## Si(100)-(2×1), with one OH and one H on each dimer, and every OH on the same side of the row, reaction O-H* + O-Sn(NMe2)3* → (O)2Sn(NMe2)2* + HNMe2 (later ligand exchange; following O-H* + Sn(NMe2)4 → O-Sn(NMe2)3* + HNMe2; the grafted Sn is bonded to one O of the surface), 1.18 nm² cell
r²SCAN+rVV10 results
remark: its k-points omit Γ, so the gap may be too wide; may be largely strain
vacuum-referenced highest occupied level of the reacted slab once any volatile product has desorbed: -4.34 eV
E_LUMO of the reacted slab vs. vacuum (any gas-phase product removed): -2.84 eV